Relaxed structures from a DFT study of these cases:
- MoCl5 adsorbed on a full inhibitor layer of isopropanol (bound by iPrOH → C3H7O* + ½ H2; 5.0 per nm²) on bare TiN(100)
- the reaction MoCl5 → MoCl4* + Cl* at a full inhibitor layer of isopropanol (bound by iPrOH → C3H7O* + ½ H2; 5.0 per nm²) on bare TiN(100)
- the reaction [C3H7O]* + MoCl5 → Cl* + [C3H7O]MoCl4 at a full inhibitor layer of isopropanol (bound by iPrOH → C3H7O* + ½ H2; 5.0 per nm²) on bare TiN(100)
- MoCl5 adsorbed on a full inhibitor layer of isopropanol (bound by iPrOH → C3H7O* + ½ H2; 5.0 per nm²), less one molecule per cell, on bare TiN(100)
- the reaction [C3H7O]* + MoCl5 → Cl* + [C3H7O]MoCl4* at a full inhibitor layer of isopropanol (bound by iPrOH → C3H7O* + ½ H2; 5.0 per nm²), less one molecule per cell, on bare TiN(100)

They can include metastable forms and reference structures, such as a clean host or a free molecule. Learned potentials proposed many of the starting structures, and made any amorphous part.

A slab (C27Cl5H63MoN80O9Ti80, net moment 2 μB), relaxed in r2SCAN+rVV10 with the first 80 atoms held:
265
Lattice="13.3585 0 0 0 13.3585 0 0 0 30" pbc="T T F"
N 0 0 6
N 6.679 0 6
Ti 4.676 0.668 6
Ti 11.355 0.668 6
N 2.672 1.336 6
N 9.351 1.336 6
Ti 0.668 2.004 6
Ti 7.347 2.004 6
N 5.343 2.672 6
N 12.023 2.672 6
Ti 3.34 3.34 6
Ti 10.019 3.34 6
N 1.336 4.008 6
N 8.015 4.008 6
Ti 6.011 4.676 6
Ti 12.691 4.676 6
N 4.008 5.343 6
N 10.687 5.343 6
Ti 2.004 6.011 6
Ti 8.683 6.011 6
N 0 6.679 6
N 6.679 6.679 6
Ti 4.676 7.347 6
Ti 11.355 7.347 6
N 2.672 8.015 6
N 9.351 8.015 6
Ti 0.668 8.683 6
Ti 7.347 8.683 6
N 5.343 9.351 6
N 12.023 9.351 6
Ti 3.34 10.019 6
Ti 10.019 10.019 6
N 1.336 10.687 6
N 8.015 10.687 6
Ti 6.011 11.355 6
Ti 12.691 11.355 6
N 4.008 12.023 6
N 10.687 12.023 6
Ti 2.004 12.691 6
Ti 8.683 12.691 6
Ti 0 0 8.112
Ti 6.679 0 8.112
N 4.676 0.668 8.112
N 11.355 0.668 8.112
Ti 2.672 1.336 8.112
Ti 9.351 1.336 8.112
N 0.668 2.004 8.112
N 7.347 2.004 8.112
Ti 5.343 2.672 8.112
Ti 12.023 2.672 8.112
N 3.34 3.34 8.112
N 10.019 3.34 8.112
Ti 1.336 4.008 8.112
Ti 8.015 4.008 8.112
N 6.011 4.676 8.112
N 12.691 4.676 8.112
Ti 4.008 5.343 8.112
Ti 10.687 5.343 8.112
N 2.004 6.011 8.112
N 8.683 6.011 8.112
Ti 0 6.679 8.112
Ti 6.679 6.679 8.112
N 4.676 7.347 8.112
N 11.355 7.347 8.112
Ti 2.672 8.015 8.112
Ti 9.351 8.015 8.112
N 0.668 8.683 8.112
N 7.347 8.683 8.112
Ti 5.343 9.351 8.112
Ti 12.023 9.351 8.112
N 3.34 10.019 8.112
N 10.019 10.019 8.112
Ti 1.336 10.687 8.112
Ti 8.015 10.687 8.112
N 6.011 11.355 8.112
N 12.691 11.355 8.112
Ti 4.008 12.023 8.112
Ti 10.687 12.023 8.112
N 2.004 12.691 8.112
N 8.683 12.691 8.112
N 6.678 -0.001 10.228
Ti 4.687 0.717 10.212
Ti 11.368 0.668 10.235
N 2.673 1.335 10.232
Ti 0.678 2.008 10.24
Ti 7.355 2.019 10.228
N 12.028 2.674 10.236
Ti 3.328 3.34 10.236
Ti 10.018 3.336 10.236
N 8.019 4.015 10.233
Ti 6.012 4.67 10.237
Ti 12.7 4.675 10.238
N 4.011 5.351 10.243
Ti 2.008 6.018 10.242
Ti 8.693 6.011 10.238
N 0.004 6.679 10.235
Ti 11.358 7.335 10.234
Ti 4.686 7.372 10.234
N 9.348 8.015 10.234
Ti 0.653 8.691 10.238
Ti 7.318 8.657 10.213
Ti 3.345 9.971 10.21
Ti 10.048 10.003 10.228
N 1.341 10.686 10.232
N 8.025 10.687 10.244
Ti 6.003 11.32 10.207
Ti 12.687 11.359 10.233
N 3.999 12.025 10.24
N 10.684 12.024 10.233
Ti 1.968 12.7 10.226
Ti 8.7 12.739 10.214
N 13.355 0.002 10.267
N 9.358 1.345 10.258
N 5.345 2.683 10.262
N 1.338 4.01 10.265
N 10.691 5.339 10.264
N 6.679 6.671 10.264
N 2.667 8.009 10.266
N 5.343 9.349 10.263
N 12.024 9.35 10.263
Ti 6.688 0.018 12.197
Ti 2.674 1.333 12.234
Ti 12.036 2.659 12.228
Ti 8.014 4.015 12.242
Ti 4.012 5.331 12.231
Ti 0.001 6.688 12.233
Ti 9.368 8.007 12.234
Ti 1.326 10.694 12.233
Ti 7.995 10.693 12.22
Ti 4.026 12.012 12.205
Ti 10.678 12.035 12.225
N 4.685 0.651 12.313
N 11.358 0.668 12.33
N 0.671 1.991 12.337
N 7.347 2.005 12.31
N 3.336 3.345 12.331
N 10.026 3.331 12.318
N 6.009 4.661 12.328
N 12.701 4.673 12.327
N 2.009 6.009 12.328
N 8.684 6.017 12.321
N 4.67 7.348 12.306
N 11.354 7.332 12.325
N 0.65 8.692 12.322
N 7.368 8.695 12.295
N 3.329 10.033 12.311
N 10.002 10.032 12.329
N 6.015 11.382 12.296
N 12.682 11.351 12.31
N 2.021 12.688 12.323
N 8.674 12.694 12.334
Ti 9.349 1.345 12.635
Ti 5.346 2.657 12.614
Ti 1.339 4.012 12.64
Ti 10.696 5.326 12.615
Ti 6.682 6.697 12.583
Ti 2.676 8.029 12.607
Ti 5.346 9.366 12.564
Ti 11.998 9.358 12.605
Ti 0.007 13.339 12.616
O 5.43 9.513 14.338
H 3.189 0.603 14.449
O 9.284 1.331 14.423
O 5.283 2.475 14.403
O 1.25 3.999 14.439
O 10.612 5.185 14.408
O 6.554 6.712 14.363
O 2.595 7.988 14.397
H 9.149 8.441 14.43
O 11.82 9.341 14.397
H 0.93 10.377 14.422
O 0.022 13.111 14.408
H 8.241 3.576 14.477
H 4.203 5.278 14.633
H 0.266 6.538 14.572
H 7.223 11.587 14.587
H 12.239 2.583 14.654
H 9.733 12.08 14.713
H 8.099 5.33 14.926
H 2.09 11.698 14.867
H 4.698 11.985 14.879
H 7.878 9.974 15.03
H 2.815 2.223 15.13
H 10.361 7.265 15.052
C 8.492 4.358 15.212
H 0.147 8.184 15.249
C 9.859 8.212 15.244
C 1.197 11.149 15.162
H 5.443 0.679 15.349
C 3.375 1.297 15.281
H 4.95 7.53 15.28
C 7.204 10.781 15.33
H 12.467 11.543 15.327
C 4.858 1.607 15.438
H 0.261 1.76 15.389
H 10.403 3.417 15.381
C 9.993 4.427 15.441
H 5.587 4.55 15.447
H 2.488 6.254 15.436
C 0.574 7.197 15.4
C 10.863 9.329 15.45
H 10.341 10.288 15.412
C 0.044 12.106 15.41
H 11.043 13.098 15.366
C 12.952 2.611 15.492
C 0.365 3.908 15.545
H 13.018 4.741 15.466
C 4.899 5.39 15.479
C 5.646 6.704 15.455
C 2.082 7.267 15.501
C 5.793 10.237 15.491
C 10.029 12.736 15.541
H 8.055 0.246 15.64
C 9.105 0.572 15.611
C 4.751 11.305 15.744
H 3.782 10.832 15.888
H 7.972 4.042 16.118
H 9.227 8.106 16.127
H 1.435 10.579 16.06
H 2.989 0.795 16.171
H 0.143 6.76 16.303
H 5.782 9.548 16.344
H 7.578 11.199 16.265
H 12.359 2.491 16.4
H 4.289 5.319 16.383
H 10.006 12.164 16.472
H 4.993 11.889 16.633
C 6.404 6.932 16.748
H 7.052 7.8 16.657
H 10.423 1.755 16.833
C 5.135 2.218 16.799
C 1.143 4.011 16.848
C 10.322 5.024 16.801
C 2.521 7.908 16.809
H 3.589 8.123 16.81
C 11.546 9.207 16.804
H 12.43 9.844 16.848
C 0.125 12.736 16.79
C 9.393 1.393 16.852
H 8.718 2.243 16.934
H 6.183 2.509 16.887
H 1.785 4.891 16.857
H 11.394 5.205 16.895
H 1.065 13.278 16.917
H 12.658 0.069 16.954
H 1.767 3.127 16.996
H 4.508 3.095 16.962
H 9.798 5.967 16.96
H 7.018 6.068 17.007
H 11.849 8.179 17.002
H 1.987 8.842 16.989
H 4.923 1.488 17.581
H 10.022 4.333 17.591
H 5.718 7.126 17.575
H 2.306 7.242 17.648
H 10.861 9.521 17.592
H 0.069 11.964 17.559
H 9.268 0.767 17.735
H 0.454 4.081 17.692
Cl 6.799 12.92 18.309
Cl 8.381 9.121 18.55
Cl 5.328 10.116 19.141
Mo 7.517 11.047 19.428
Cl 9.737 11.957 19.368
Cl 7.374 11.126 21.654

A slab (C27Cl5H63MoN80O9Ti80, net moment 2 μB), relaxed in r2SCAN+rVV10 with the first 80 atoms held:
265
Lattice="13.3585 0 0 0 13.3585 0 0 0 30" pbc="T T F"
N 0 0 6
N 6.679 0 6
Ti 4.676 0.668 6
Ti 11.355 0.668 6
N 2.672 1.336 6
N 9.351 1.336 6
Ti 0.668 2.004 6
Ti 7.347 2.004 6
N 5.343 2.672 6
N 12.023 2.672 6
Ti 3.34 3.34 6
Ti 10.019 3.34 6
N 1.336 4.008 6
N 8.015 4.008 6
Ti 6.011 4.676 6
Ti 12.691 4.676 6
N 4.008 5.343 6
N 10.687 5.343 6
Ti 2.004 6.011 6
Ti 8.683 6.011 6
N 0 6.679 6
N 6.679 6.679 6
Ti 4.676 7.347 6
Ti 11.355 7.347 6
N 2.672 8.015 6
N 9.351 8.015 6
Ti 0.668 8.683 6
Ti 7.347 8.683 6
N 5.343 9.351 6
N 12.023 9.351 6
Ti 3.34 10.019 6
Ti 10.019 10.019 6
N 1.336 10.687 6
N 8.015 10.687 6
Ti 6.011 11.355 6
Ti 12.691 11.355 6
N 4.008 12.023 6
N 10.687 12.023 6
Ti 2.004 12.691 6
Ti 8.683 12.691 6
Ti 0 0 8.112
Ti 6.679 0 8.112
N 4.676 0.668 8.112
N 11.355 0.668 8.112
Ti 2.672 1.336 8.112
Ti 9.351 1.336 8.112
N 0.668 2.004 8.112
N 7.347 2.004 8.112
Ti 5.343 2.672 8.112
Ti 12.023 2.672 8.112
N 3.34 3.34 8.112
N 10.019 3.34 8.112
Ti 1.336 4.008 8.112
Ti 8.015 4.008 8.112
N 6.011 4.676 8.112
N 12.691 4.676 8.112
Ti 4.008 5.343 8.112
Ti 10.687 5.343 8.112
N 2.004 6.011 8.112
N 8.683 6.011 8.112
Ti 0 6.679 8.112
Ti 6.679 6.679 8.112
N 4.676 7.347 8.112
N 11.355 7.347 8.112
Ti 2.672 8.015 8.112
Ti 9.351 8.015 8.112
N 0.668 8.683 8.112
N 7.347 8.683 8.112
Ti 5.343 9.351 8.112
Ti 12.023 9.351 8.112
N 3.34 10.019 8.112
N 10.019 10.019 8.112
Ti 1.336 10.687 8.112
Ti 8.015 10.687 8.112
N 6.011 11.355 8.112
N 12.691 11.355 8.112
Ti 4.008 12.023 8.112
Ti 10.687 12.023 8.112
N 2.004 12.691 8.112
N 8.683 12.691 8.112
N 6.679 -0.001 10.229
Ti 4.688 0.716 10.211
Ti 11.367 0.668 10.234
N 2.673 1.335 10.232
Ti 0.677 2.009 10.238
Ti 7.355 2.02 10.228
N 12.028 2.674 10.237
Ti 3.329 3.341 10.234
Ti 10.018 3.337 10.236
N 8.02 4.015 10.234
Ti 6.013 4.67 10.237
Ti 12.7 4.676 10.239
N 4.011 5.351 10.244
Ti 2.007 6.018 10.242
Ti 8.692 6.011 10.238
N 0.004 6.679 10.235
Ti 11.359 7.336 10.234
Ti 4.686 7.372 10.233
N 9.348 8.015 10.235
Ti 0.654 8.69 10.237
Ti 7.318 8.658 10.213
Ti 3.347 9.972 10.209
Ti 10.048 10.004 10.227
N 1.341 10.685 10.233
N 8.025 10.687 10.245
Ti 6.004 11.32 10.206
Ti 12.686 11.358 10.232
N 4 12.025 10.24
N 10.684 12.024 10.235
Ti 1.968 12.7 10.224
Ti 8.7 12.737 10.214
N 13.355 0.003 10.266
N 9.358 1.345 10.258
N 5.345 2.684 10.26
N 1.339 4.011 10.264
N 10.691 5.34 10.265
N 6.68 6.672 10.264
N 2.668 8.01 10.265
N 5.343 9.349 10.262
N 12.025 9.35 10.262
Ti 6.688 0.019 12.198
Ti 2.675 1.334 12.231
Ti 12.037 2.66 12.227
Ti 8.015 4.015 12.243
Ti 4.013 5.33 12.231
Ti 0.002 6.688 12.234
Ti 9.369 8.008 12.234
Ti 1.326 10.694 12.232
Ti 7.994 10.693 12.222
Ti 4.025 12.013 12.204
Ti 10.678 12.033 12.227
N 4.684 0.651 12.314
N 11.359 0.668 12.329
N 0.672 1.991 12.336
N 7.348 2.005 12.308
N 3.336 3.344 12.33
N 10.026 3.33 12.317
N 6.009 4.661 12.327
N 12.702 4.673 12.327
N 2.01 6.008 12.326
N 8.685 6.017 12.32
N 4.671 7.349 12.305
N 11.354 7.333 12.325
N 0.65 8.693 12.32
N 7.368 8.695 12.296
N 3.329 10.034 12.311
N 10.002 10.032 12.329
N 6.015 11.382 12.297
N 12.683 11.35 12.309
N 2.022 12.689 12.321
N 8.673 12.694 12.333
Ti 9.349 1.344 12.632
Ti 5.345 2.658 12.611
Ti 1.34 4.011 12.641
Ti 10.695 5.327 12.613
Ti 6.681 6.698 12.585
Ti 2.677 8.029 12.603
Ti 5.345 9.368 12.567
Ti 12.002 9.359 12.605
Ti 0.007 13.34 12.615
O 5.427 9.514 14.34
O 9.286 1.328 14.421
O 5.29 2.474 14.401
O 1.253 3.998 14.44
O 10.61 5.185 14.407
O 6.553 6.709 14.366
O 2.595 7.982 14.395
H 9.168 8.445 14.436
O 11.829 9.346 14.397
H 0.966 10.387 14.434
O 0.024 13.11 14.406
H 3.207 0.601 14.478
H 8.254 3.557 14.468
H 4.193 5.29 14.633
H 0.277 6.504 14.551
H 7.219 11.593 14.605
H 12.243 2.58 14.669
H 9.712 12.06 14.707
H 8.091 5.312 14.917
H 2.109 11.719 14.887
H 4.705 11.978 14.942
H 7.882 9.968 14.989
H 10.375 7.266 15.06
H 2.848 2.204 15.2
C 8.493 4.342 15.204
H 0.136 8.161 15.205
C 1.218 11.163 15.175
H 5.487 0.667 15.319
C 3.414 1.277 15.32
H 4.958 7.529 15.296
C 9.874 8.213 15.252
C 7.215 10.767 15.327
H 12.483 11.536 15.329
H 11.049 13.078 15.306
C 4.9 1.593 15.436
H 0.277 1.755 15.382
H 10.412 3.419 15.385
C 9.993 4.426 15.44
H 5.58 4.545 15.43
H 2.487 6.248 15.433
C 0.567 7.178 15.373
H 10.359 10.289 15.429
C 0.054 12.11 15.412
C 12.966 2.603 15.499
H 13.026 4.733 15.479
C 4.895 5.387 15.477
C 5.65 6.698 15.462
C 2.074 7.259 15.492
C 10.881 9.329 15.458
C 5.808 10.218 15.501
C 10.039 12.722 15.518
C 9.125 0.565 15.609
C 0.376 3.902 15.551
H 8.073 0.246 15.656
C 4.77 11.28 15.791
H 3.801 10.806 15.937
H 7.973 4.02 16.108
H 9.242 8.111 16.136
H 1.451 10.597 16.077
H 3.059 0.758 16.213
H 0.127 6.75 16.276
H 5.812 9.511 16.34
H 7.609 11.159 16.264
H 12.386 2.475 16.415
H 4.291 5.308 16.384
H 10.044 12.159 16.455
H 7.078 7.766 16.663
H 5.026 11.842 16.69
C 9.443 1.381 16.846
H 10.473 1.74 16.803
C 5.217 2.191 16.795
C 1.161 4.007 16.85
C 10.31 5.031 16.799
C 6.415 6.909 16.753
C 2.494 7.903 16.805
H 3.564 8.11 16.822
C 11.574 9.201 16.807
H 12.463 9.832 16.844
C 0.122 12.749 16.789
H 8.772 2.233 16.946
H 6.266 2.486 16.85
H 1.799 4.89 16.856
H 11.38 5.223 16.896
H 1.047 13.317 16.909
H 12.636 0.061 16.95
H 1.79 3.126 16.993
H 4.593 3.065 16.985
H 7.016 6.034 17.008
H 9.776 5.969 16.953
H 11.872 8.17 17.002
H 1.963 8.841 16.969
H 5.034 1.453 17.576
H 10.014 4.339 17.59
H 5.734 7.112 17.583
H 2.26 7.241 17.642
H 10.897 9.52 17.6
H 0.087 11.98 17.562
H 9.336 0.752 17.729
H 0.476 4.073 17.698
Cl 6.887 12.878 18.319
Cl 8.421 9.058 18.563
Cl 5.399 10.103 19.207
Cl 9.837 11.886 19.32
Mo 7.604 11.006 19.443
Cl 7.517 11.109 21.672

A slab (C27Cl5H63MoN80O9Ti80, net moment 2.5 μB), relaxed in r2SCAN+rVV10 with the first 80 atoms held:
265
Lattice="13.3585 0 0 0 13.3585 0 0 0 30" pbc="T T F"
N 0 0 6
N 6.679 0 6
Ti 4.676 0.668 6
Ti 11.355 0.668 6
N 2.672 1.336 6
N 9.351 1.336 6
Ti 0.668 2.004 6
Ti 7.347 2.004 6
N 5.343 2.672 6
N 12.023 2.672 6
Ti 3.34 3.34 6
Ti 10.019 3.34 6
N 1.336 4.008 6
N 8.015 4.008 6
Ti 6.011 4.676 6
Ti 12.691 4.676 6
N 4.008 5.343 6
N 10.687 5.343 6
Ti 2.004 6.011 6
Ti 8.683 6.011 6
N 0 6.679 6
N 6.679 6.679 6
Ti 4.676 7.347 6
Ti 11.355 7.347 6
N 2.672 8.015 6
N 9.351 8.015 6
Ti 0.668 8.683 6
Ti 7.347 8.683 6
N 5.343 9.351 6
N 12.023 9.351 6
Ti 3.34 10.019 6
Ti 10.019 10.019 6
N 1.336 10.687 6
N 8.015 10.687 6
Ti 6.011 11.355 6
Ti 12.691 11.355 6
N 4.008 12.023 6
N 10.687 12.023 6
Ti 2.004 12.691 6
Ti 8.683 12.691 6
Ti 0 0 8.112
Ti 6.679 0 8.112
N 4.676 0.668 8.112
N 11.355 0.668 8.112
Ti 2.672 1.336 8.112
Ti 9.351 1.336 8.112
N 0.668 2.004 8.112
N 7.347 2.004 8.112
Ti 5.343 2.672 8.112
Ti 12.023 2.672 8.112
N 3.34 3.34 8.112
N 10.019 3.34 8.112
Ti 1.336 4.008 8.112
Ti 8.015 4.008 8.112
N 6.011 4.676 8.112
N 12.691 4.676 8.112
Ti 4.008 5.343 8.112
Ti 10.687 5.343 8.112
N 2.004 6.011 8.112
N 8.683 6.011 8.112
Ti 0 6.679 8.112
Ti 6.679 6.679 8.112
N 4.676 7.347 8.112
N 11.355 7.347 8.112
Ti 2.672 8.015 8.112
Ti 9.351 8.015 8.112
N 0.668 8.683 8.112
N 7.347 8.683 8.112
Ti 5.343 9.351 8.112
Ti 12.023 9.351 8.112
N 3.34 10.019 8.112
N 10.019 10.019 8.112
Ti 1.336 10.687 8.112
Ti 8.015 10.687 8.112
N 6.011 11.355 8.112
N 12.691 11.355 8.112
Ti 4.008 12.023 8.112
Ti 10.687 12.023 8.112
N 2.004 12.691 8.112
N 8.683 12.691 8.112
Ti 4.687 0.714 10.218
Ti 11.366 0.669 10.232
N 2.674 1.333 10.228
Ti 0.679 2.004 10.24
Ti 7.357 2.02 10.228
N 12.027 2.673 10.232
Ti 3.329 3.337 10.236
Ti 10.016 3.34 10.235
N 8.019 4.016 10.231
Ti 6.013 4.667 10.237
Ti 12.697 4.676 10.238
N 4.011 5.351 10.243
Ti 2.004 6.018 10.24
Ti 8.687 6.014 10.24
N 0.002 6.679 10.228
Ti 11.359 7.34 10.237
Ti 4.692 7.373 10.233
N 9.347 8.016 10.24
Ti 0.656 8.687 10.238
Ti 7.324 8.68 10.228
Ti 3.349 9.975 10.217
Ti 10.023 10.011 10.232
N 1.344 10.684 10.23
Ti 6.027 11.312 10.208
Ti 12.689 11.354 10.228
N 4.007 12.024 10.232
N 10.686 12.024 10.231
Ti 1.971 12.701 10.226
Ti 8.694 12.718 10.219
N 6.679 13.357 10.231
N 13.356 0 10.266
N 9.357 1.343 10.254
N 5.345 2.682 10.261
N 1.337 4.009 10.267
N 10.689 5.341 10.266
N 6.68 6.677 10.264
N 2.669 8.008 10.269
N 5.343 9.35 10.268
N 12.021 9.35 10.259
N 8.025 10.688 10.264
Ti 6.693 0.016 12.202
Ti 2.676 1.337 12.235
Ti 12.036 2.652 12.223
Ti 8.01 4.018 12.241
Ti 4.013 5.325 12.227
Ti 13.354 6.691 12.233
Ti 9.371 8.008 12.241
Ti 1.328 10.687 12.229
Ti 4.03 12.018 12.201
Ti 10.682 12.038 12.219
N 4.689 0.656 12.318
N 11.362 0.666 12.331
N 0.671 1.985 12.334
N 7.344 2.007 12.31
N 3.334 3.346 12.33
N 10.025 3.327 12.313
N 6.009 4.667 12.33
N 12.695 4.67 12.321
N 2.008 6.001 12.321
N 8.684 6.019 12.319
N 4.671 7.344 12.307
N 11.351 7.334 12.33
N 0.65 8.691 12.316
N 7.353 8.694 12.301
N 3.321 10.029 12.311
N 10.019 10.026 12.303
N 6.009 11.377 12.284
N 12.684 11.351 12.305
N 2.025 12.686 12.318
N 8.687 12.713 12.3
Ti 7.999 10.697 12.422
Ti 9.348 1.344 12.621
Ti 5.348 2.658 12.615
Ti 1.328 4.01 12.62
Ti 10.694 5.321 12.605
Ti 6.681 6.71 12.583
Ti 2.674 8.011 12.588
Ti 5.329 9.372 12.59
Ti 11.996 9.365 12.601
Ti 0.015 13.328 12.614
H 3.128 0.714 14.407
O 9.267 1.318 14.414
O 5.271 2.536 14.416
H 8.252 3.503 14.436
O 1.197 3.973 14.429
O 10.606 5.16 14.405
H 0.208 6.342 14.397
O 6.611 6.75 14.37
O 2.565 7.903 14.395
O 11.849 9.368 14.398
O 5.183 9.543 14.371
H 0.798 10.31 14.392
H 3.912 12.042 14.384
O 0.069 13.088 14.413
H 9.204 8.487 14.487
H 12.167 2.543 14.591
H 4.252 5.441 14.661
Cl 7.968 10.792 14.749
H 2.06 11.546 14.805
H 10.381 12.286 14.764
H 8.08 5.268 14.853
H 2.737 2.386 14.962
H 0.056 8.035 14.995
H 5.596 12.04 15.014
H 10.411 7.263 15.062
C 1.146 11.053 15.124
C 3.262 1.46 15.203
C 8.477 4.303 15.159
C 0.467 7.051 15.199
C 4.572 11.72 15.204
H 0.184 1.708 15.324
H 2.369 6.095 15.3
C 9.922 8.212 15.275
C 12.877 2.559 15.432
H 10.388 3.381 15.362
C 9.973 4.39 15.416
H 5.585 4.59 15.442
H 12.935 4.681 15.431
C 1.967 7.108 15.399
H 5.102 7.599 15.4
H 3.499 9.865 15.432
C 4.536 10.221 15.423
H 12.461 11.6 15.407
C 0.079 12.092 15.419
H 8.242 13.229 15.426
H 5.309 0.817 15.493
C 4.735 1.751 15.464
C 0.289 3.856 15.51
C 4.952 5.47 15.509
C 5.768 6.74 15.506
C 10.938 9.314 15.492
H 10.412 10.271 15.52
H 11.254 0.225 15.601
C 9.136 0.489 15.56
C 10.358 12.965 15.626
H 1.376 10.462 16.011
H 2.792 1.023 16.085
H 7.944 3.99 16.058
H 13.331 6.645 16.082
H 4.194 12.243 16.084
H 9.297 8.104 16.163
H 12.268 2.429 16.331
H 4.342 5.411 16.413
H 10.351 12.345 16.525
H 7.194 7.793 16.734
C 8.978 1.308 16.826
H 8.1 1.949 16.769
C 4.885 2.44 16.81
C 1.037 3.944 16.833
C 10.274 4.983 16.785
C 6.599 6.88 16.77
C 2.312 7.651 16.777
C 11.678 9.124 16.809
C 5.17 9.919 16.772
H 6.213 10.248 16.774
C 0.308 12.71 16.791
H 4.223 3.302 16.88
H 1.706 4.803 16.851
H 11.348 5.127 16.915
H 9.78 5.946 16.916
H 7.265 6.026 16.898
H 3.39 7.729 16.907
H 12.045 8.104 16.919
H 1.874 8.639 16.928
H 12.525 9.807 16.883
H 1.313 13.133 16.863
H 12.944 0.136 17.003
H 9.861 1.924 17.009
H 5.912 2.769 16.972
H 1.631 3.044 17.002
H 5.142 8.864 17.014
H 4.616 10.451 17.549
H 4.629 1.741 17.606
H 9.921 4.309 17.568
H 1.919 6.992 17.554
H 11.001 9.33 17.637
H 0.21 11.942 17.561
H 8.843 0.633 17.673
H 0.329 4.042 17.66
H 5.954 6.936 17.65
Cl 8.767 10.663 18.282
Cl 6.019 12.95 18.503
Mo 6.915 11.079 19.527
Cl 5.963 9.062 20.069
Cl 7.622 11.909 21.497
